When the Ti-W-Co compound Ti4WCo3 [P4/mmm] is calculated with EAM (force field), the bulk modulus B is 146 GPa.

When L12 AgCu3 [Pm-3m] is calculated with EAM (force field), the bulk modulus B is 146 GPa.

We ran DFT (r2SCAN) on Ir2ZnGa [Cmmm] and found that its bulk modulus B is 241 GPa.

We ran PET-MAD-S 1.6 (machine-learned potential) on Ba4 I5 Sb1 [C2/m] (remark: doubtful) and found that its bulk modulus B is 17 GPa.

When titanium tungsten germanide (Ti4WGe3) [I4/mcm] is calculated with DFT-PBEsol, the bulk modulus B is 167 GPa.

When the Co-Pt-Cu compound CoPt2Cu2 [R3m] is calculated with EAM (force field), the bulk modulus B is 177 GPa.

When In6 S2 Se3 Te1 [P3m1] is calculated with rVV10, the bulk modulus B is 29 GPa.

We ran DFT-PBEsol on the Nb-Mo-Sn compound Nb5MoSn2 [P-4m2] and found that its bulk modulus B is 187 GPa.

When Ge2 Mo3 Si1 Ti3 [P-62m] is calculated with DFT-PBEsol, the bulk modulus B is 188 GPa.

When C6 Mo1 Si2 Ta2 W1 [Cm] is calculated with PET-OMAD-S (machine-learned potential), the bulk modulus B is 219 GPa.

When BaAu2InSn [I-4m2] is calculated with DFT-PBEsol, the bulk modulus B is 67 GPa.

We ran PET-OMAD-S+D3(BJ) (machine-learned potential) on BaGaAlS4 [P4/nbm] and found that its bulk modulus B is 37 GPa.

We ran MACE-MPA-0 (machine-learned potential) on magnesium cadmium mercury telluride (MgCdHgTe3) [Cm] and found that its bulk modulus B is 34 GPa.

When the Fe-Pd-Pt-Ni compound Fe3PdPtNi2 [P-1] is calculated with EAM (force field), the bulk modulus B is 162 GPa.

When RbLi2BiCl6 [R-3] is calculated with DFT (r2SCAN), the bulk modulus B is 15 GPa.

When As1 Bi2 In4 P1 [Amm2] is calculated with optPBE-vdW, the bulk modulus B is 38 GPa.

We ran DFT (r2SCAN) on lanthanum ytterbium selenide (LaYbSe3) [Cmcm] and found that its bulk modulus B is 68 GPa.

When the Sc-Pt-Zn compound ScPt5Zn4 [P4/mmm] is calculated with DFT-PBEsol, the bulk modulus B is 193 GPa.

We ran Stillinger-Weber (force field) on CdZn4S2Te3 [Cm] and found that its bulk modulus B is 74 GPa.

When O1 S2 W1 [P6/mmm] is calculated with PET-MAD-S 1.6 (machine-learned potential), the bulk modulus B is 107 GPa.

When the Mn-Co-Ga compound MnCo5Ga2 [I4/mmm] is calculated with PET-OMat-S (machine-learned potential), the bulk modulus B is 160 GPa.

When C4 Si2 Ti1 W1 [P3m1] is calculated with PET-MAD-S 1.6 (machine-learned potential) (remark: doubtful: the cell is unstable against strain in DFT), the bulk modulus B is 196 GPa.

When the Ba-Sr-Zn compound BaSr2Zn [P4mm] is calculated with DFT-PBEsol, the bulk modulus B is 16 GPa.

We ran DFT-PBEsol on the Sr-Ir-In-Ga compound SrIrIn2Ga2 [Pmma] and found that its bulk modulus B is 75 GPa.

We ran AM05 on CoPtF6 [P-31c] and found that its bulk modulus B is 72 GPa.

We ran DFT-PBEsol on the Sc-Hf-Rh-Zn compound ScHfRhZn [P4mm] and found that its bulk modulus B is 121 GPa.

We ran DFT-PBEsol on Ge1 O8 Si1 Zr2 [I-4m2] and found that its bulk modulus B is 214 GPa.

When the Ta-Ru compound Ta5Ru7 [P-3m1] is calculated with PET-OMat-S (machine-learned potential), the bulk modulus B is 246 GPa.

We ran MACE-MPA-0 (machine-learned potential) on the Sc-Mo-Al-In compound ScMo2Al2In2 [Imm2] and found that its bulk modulus B is 130 GPa.

We ran EAM (force field) on W4Ta7Mo5 [P-43m] and found that its bulk modulus B is 235 GPa.

When magnesium lanthanum iridium silicide (MgLaIrSi2) [I-4m2] is calculated with N12, the bulk modulus B is 135 GPa.

We ran MACE-MPA-0 (machine-learned potential) on Ga2Ge2O7 [P21/c] and found that its bulk modulus B is 97 GPa.